First-principles data

Compound  Case  Method  Calculated band gap Eg [eV]  expt.
wurtzite mercury selenide  (11-20)-oriented surface, d_slab = 4.3 Å  LDA  1.50  bulk HgSe (F-43m): band gap = 0.0 eV (zero-gap material)